Calculated properties

We ran r²SCAN on a substitutional antimony impurity at the selenium site (site 1 of 9) in Hf5Se9Te (No. 156) (1 out of 27) and found that its N(E) within ~0.4 eV of E_F is 0.173 states/eV per atom.